First-principles data

When ordered Ge0.25Si0.75C (P3m1) (biaxially strained by +1.5% in the (0001) plane, cell otherwise fixed) is calculated with GFN1-xTB (tight binding), the calculated smallest direct gap is 3.419 eV.

We ran HSE06@PBE on Pt2ZnCdF12 (P-1) (-3% biaxial strain parallel to (001)) and found that its calculated smallest direct gap is 4.104 eV.

We ran HSE06@PBE on HgAs2O6 (P-31m) (+2.25% biaxial strain in the (0001) plane, other dimensions held) and found that its calculated smallest direct gap is 2.830 eV.

We ran PBE0 on InSc4Y3N8 (Pm) and found that its calculated smallest direct gap is 2.238 eV.

When AlScInAs3 (Imm2) is calculated with GGA-PBE, the calculated smallest direct gap is 1.032 eV.

When Pt2SnS6 (P-31m) (-2% biaxial strain parallel to (0001)) is calculated with HSE06@PBE, the calculated smallest direct gap is 1.915 eV.

We ran GGA-PBE on Pb2Si3C5 (R3m) (in the Sn2Si3C5 lattice) and found that its calculated smallest direct gap is 1.394 eV.

We ran HSEsol on SnS2 (Fd-3m) and found that its calculated smallest direct gap is 2.103 eV. In experiments on SnS2 (CdI2 type, P-3m1), the smallest direct gap is 2.88 eV (single crystal, forbidden direct transitions, optical absorption).